DFT results

## isolated Fe atom adsorbed at the B-type ledge of Au(111) (triangular microfacet geometry)
RPBE results
remark: the same calculation in r2SCAN+rVV10 missed its lab check on metal adatoms
E_ads(step foot) relative to the gas-phase atom (negative = exothermic): -3.112 eV

## a single Mn adatom at an A step (with a square microfacet) of Zn(0001)
RPBE results
remark: the same calculation in r2SCAN+rVV10 missed its lab check on metal adatoms; the adatom is metastable, as it's lower once it enters or rearranges the surface
E_ads(step foot) relative to the gas-phase atom (negative = exothermic): -2.122 eV

## single Al atom adsorbed at an A-type, square-microfaceted step of Os(0001)
PBEsol results
remark: the same calculation in r2SCAN+rVV10 missed its lab check on metal adatoms
E_ads(step foot) relative to the gas-phase atom (negative = exothermic): -5.792 eV

## lone Zr adatom at a step of Cu(100) whose edge runs along a close-packed row
RPBE results
remark: the same calculation in r2SCAN+rVV10 missed its lab check on metal adatoms; the adatom is metastable, as it's lower once it enters or rearranges the surface
E_ads(step foot) relative to the gas-phase atom (negative = exothermic): -4.633 eV